DFT results

compound  space group  functional  energy separation between the two highest valence bands [eV]
Al$_2$MgSe$_2$S$_2$  R$\bar{3}$m, No. 166  r2SCAN+rVV10  0.00
CoCa$_2$H$_5$  I4mm, No. 107  r2SCAN  1.28
ZrP$_2$Se$_6$  P4$_2$/m, No. 84  r2SCAN+rVV10  0.00
InRbI$_2$  R$\bar{3}$m, No. 166  r2SCAN+rVV10  1.09
K3Pb2NbS6  C2/m  r2SCAN+rVV10  1.02
RbCsSeO$_3$  P$\bar{3}$m1, No. 164  r2SCAN  0.00
AlInLi$_2$F$_6$  Imm2, No. 44  r2SCAN  2.51
SnInSrH  P3m1, No. 156  r2SCAN+rVV10  0.00
Ba3Co(CN)3  P63/m  r2SCAN  0.00
K6PbF8  R-3  r2SCAN  0.95
K2Tl2OsO6  C2/m  r2SCAN  0.86
Tl$_3$K$_3$GeBr$_8$  R$\bar{3}$m, No. 166  r2SCAN+rVV10  0.04
Sn$_2$KRbBr$_6$  R3, No. 146  r2SCAN+rVV10  1.22
InTa(PO4)2  C2/m  r2SCAN  0.98
Ag$_2$BaSiTe$_3$Se  P1, No. 1  r2SCAN+rVV10  1.45
BaIn2Se4  I422  r2SCAN+rVV10  0.00
ThNd$_2$PN$_5$  I4/mcm, No. 140  r2SCAN  0.00
BaPb2GeCl8  P2/m  r2SCAN+rVV10  0.06
Ruddlesden-Popper HfSr$_2$O$_4$  -  r2SCAN  0.10
C$_{14}$H$_{15}$N$_5$O$_4$  P$\bar{1}$, No. 2  r2SCAN+rVV10  0.02
Pb3Se2At2  C2/m  r2SCAN+rVV10  0.49
Y$_4$Si$_3$S$_{12}$  R3c, No. 161  r2SCAN  0.00
TlAlF$_4$ (thallium tetrafluoroaluminate)  I4/mcm, No. 140  r2SCAN  0.00
AgTaF6  R-3  r2SCAN  0.00
GeOCl$_2$  Pnna, No. 52  r2SCAN+rVV10  0.00
Mg$_2$BiSbO$_6$  R3, No. 146  r2SCAN  1.33
Ba3NI3  C2/m  r2SCAN+rVV10  0.00
CsNaNbOF5  Pbcn  r2SCAN  0.00
PtHoF$_7$  P2$_1$/c, No. 14  r2SCAN  0.00
ordered Cd$_{0.75}$Zn$_{0.25}$Br$_2$  R$\bar{3}$m, No. 166  r2SCAN+rVV10  0.00
TcFrO$_4$  I4$_1$/amd, No. 141  r2SCAN  0.00
Ag$_2$Cr$_2$O$_7$ (silver bichromate)  C2/m, No. 12  r2SCAN  0.38